Zn3(BO3)(PO4) (P-6) was studied in r2SCAN, where its electrons per atom (filled shells, O 2p) equals 5.2 and its band centre from the valence band top (filled shells, O 2p) equals -3.26 eV. LaTiSi (P4/nmm) was studied in r2SCAN, where its electrons per atom (filled shells, Si 3p) equals 3.2 and its band centre from the Fermi level (filled shells, Si 3p) equals -2.14 eV. La3RuPd2 (P4/mmm) was studied in r2SCAN, where its electrons per atom (filled shells, Pd 4d) equals 9.3 and its band centre from the Fermi level (filled shells, Pd 4d) equals -3.27 eV. Within r2SCAN+rVV10, SrPtAuBi2 (P21/m) is found to have an electrons per atom (filled shells, Bi 6p) of 3.6 and a band centre from the Fermi level (filled shells, Bi 6p) of -3.36 eV. Within r2SCAN, LaCeNi2Ge4 (Amm2) is found to have an electrons per atom (filled shells, La 5d) of 2.2, a band centre from the Fermi level (filled shells, La 5d) of -2.76 eV, an electrons per atom (filled shells, La 4f) of 0.2, a band centre from the Fermi level (filled shells, La 4f) of -1.81 eV, an electrons per atom (filled shells, Ce 5d) of 2.3 and a band centre from the Fermi level (filled shells, Ce 5d) of -2.74 eV. Within r2SCAN, BaRh2Ge2 (P21/c) is found to have an electrons per atom (filled shells, Ba 5p) of 6.0, a band centre from the Fermi level (filled shells, Ba 5p) of -13.69 eV, an electrons per atom (filled shells, Rh 4d) of 8.5, a band centre from the Fermi level (filled shells, Rh 4d) of -2.76 eV, an electrons per atom (filled shells, Ge 4s) of 1.5 and a band centre from the Fermi level (filled shells, Ge 4s) of -9.04 eV. Within r2SCAN, ZrVMn (Amm2) is found to have an electrons per atom (filled shells, Zr 4d) of 3.2, a band centre from the Fermi level (filled shells, Zr 4d) of -1.52 eV, an electrons per atom (filled shells, V 3d) of 3.9, a band centre from the Fermi level (filled shells, V 3d) of -1.35 eV, an electrons per atom (filled shells, Mn 3d) of 5.7 and a band centre from the Fermi level (filled shells, Mn 3d) of -2.32 eV. Within r2SCAN+rVV10, C16H14N2O4S (P-1) is found to have an electrons per atom (filled shells, N 2p) of 3.5, a band centre from the valence band top (filled shells, N 2p) of -5.42 eV, an electrons per atom (filled shells, S 3p) of 1.5 and a band centre from the valence band top (filled shells, S 3p) of -7.33 eV.